compound, space group, method, bandwidth of hyperbolic dispersion [eV], metric chroma (C*), lightness L*, colour coordinate a*, CIELAB b*, lowest principal plasma energy [eV]
Ba1 Hg5 Mg4, R-3m, r2SCAN+rVV10, 0.00, 3, 92, -3, 2, 2.88